Computed values

Ir2BiAsS2 (space group P21)
functional: PET-OMat-S (machine-learned potential)
energy of formation: -0.34 eV per atom

CaPd3B (space group Pm-3m)
functional: PET-OMat-S (machine-learned potential)
energy of formation: -0.55 eV per atom

Ti5Au (space group P4/mmm)
functional: vdW-DF3-opt2
remark: doubtful: it includes the strain energy of another functional's geometry
energy of formation: -0.15 eV per atom

Ti2SSeTe2 (space group R3m)
functional: r2SCAN+rVV10
energy of formation: -1.04 eV per atom